Computed values

Within r2SCAN, As-site Ge at a perfect 60° dislocation with As core in cubic GaAs [F4̄3m, cubic] (Burgers vector 1/2⟨110⟩, line along ⟨110⟩, glide plane (111), core structure: glide set, with a 5/7 ring and a single period, one defect per 16.0 Å of line) (remark: not checked against measurements; includes the potential of a charged line, which depends on the cell) is found to have a transition level above the bulk valence band (+1/-1, at the core) of 0.68 eV.
Within HSE06 on r²SCAN geometries, N on Te's site at the Te core of the 30° Shockley partial in CdTe [F-43m] (Burgers vector 1/6⟨112⟩, line along ⟨110⟩, glide plane (111), lowest core structure found, one defect per 18.5 Å of line) (remark: not checked against measurements; includes the potential of a charged line, which depends on the cell) is found to have a transition level above the bulk valence band (+1/-1, at the core) of 1.16 eV.